We ran hybrid DFT (HSE06) on Sr5TaSb3O15 [P3m1] (remark: doubtful: the cell and its end members may not have kept one structure) and found that its energy of mixing from Sr5Ta4O15 and Sr5Sb4O15 in the P-3m1 structure is -4.858 meV/atom.
We ran hybrid DFT (HSE06) on Sr5Ta3SbO15 [P3m1] (remark: doubtful: the cell and its end members may not have kept one structure) and found that its energy of mixing from Sr5Ta4O15 and Sr5Sb4O15 in the P-3m1 structure is -1.071 meV/atom.